A N-on-B antisite (NB) in cubic boron nitride (charge -1, spin 1/2, about Cs symmetry, nucleus: N with 2 N at 1.43 Å, part of the defect, 1.9 Å from the atom with the most spin) was studied in HSE06, where its ¹⁴N Fermi contact hyperfine constant equals 294 MHz, its ¹⁴N anisotropic hyperfine constant b (A∥ = a + 2b) equals 18.6 MHz, its ¹⁴N NQCC equals -8.73 MHz, its EFG asymmetry parameter η equals 0.51, its Voronoi spin population of the atom equals 0.405 electrons and its s-orbital spin population in the atom's PAW sphere equals 0.093 electrons.
Within DD-PBE0 on HSE06 geometries, a Co dopant on a Ga site (CoGa) in wurtzite gallium(III) nitride (charge +1, spin 5/2, about C3v symmetry, nucleus: N with 1 Co at 1.90 Å and 3 Ga at 1.99 Å, 1.9 Å from the atom with the most spin) is found to have a ¹⁴N Fermi contact hyperfine constant of 7.16 MHz, a ¹⁴N anisotropic hyperfine constant b (A∥ = a + 2b) of 1.61 MHz, a ¹⁴N NQCC of 0.07 MHz and a Voronoi spin population of the atom of 0.364 electrons.
A pair made of a Hf dopant on an Al site and a Be dopant on an Al site (HfAl–BeAl) in wurtzite aluminium nitride (P63mc, hexagonal) (charge -1, spin 1/2, about C1 symmetry, nucleus: N with 4 Al at 1.87 to 1.90 Å, 3.5 Å from the atom with the most spin) was studied in DD-PBE0 on HSE06 geometries, where its ¹⁴N Fermi contact hyperfine constant equals 18.4 MHz, its ¹⁴N anisotropic hyperfine constant b (A∥ = a + 2b) equals 1.26 MHz, its ¹⁴N NQCC equals -0.11 MHz and its Voronoi spin population of the atom equals 0.037 electrons.